crystal & theory & shortest distance to an Ir atom at the transition state of the lowest-barrier hop [Å] & elevation above the unadsorbed surface's outermost atom at the activated state of the easiest hop [Å] & Bader charge at the saddle point for the most favorable hop [e] & absolute Hirshfeld spin moment of the adatom at the saddle point of the easiest hop [μ_B] \\
\hline
isolated Ti_ad on Ir(111) (biaxial tension, ε = 1.5%) & r²SCAN+rVV10 & 2.28 & 1.76 & 1.34 & 0.00 \\